| crystal | case | theory | remark | free-surface segregation energy from a substitutional site in bulk Mo (negative if bound) (solute left where the cleavage finds it) [eV] |
|---|---|---|---|---|
| bcc Mo Σ5 (210)[001] symmetrical tilt grain boundary with Au impurity | area per solute atom of 0.89 nm² | r2SCAN meta-GGA | not checked against measurements | -1.65 |